Crystal	Case	Theory	Remark	Shortest bond length Co-Co [Å]	Longest bond length Co-Co [Å]	Bond length Co-C (to the adsorbate) [Å]
bare Co(0001)	surface Co atom (bonded to 9 Co, and to C of the adsorbate; 0.1 Å above the adsorbate-free surface's top heavy atom; one of 2 alike) beside reacted AlEt3 (split into C4H10Al (on Co) and C2H5 (on Co)), coverage 1.19 per nm²	r2SCAN+rVV10	other products may be lower	2.42	2.51	2.19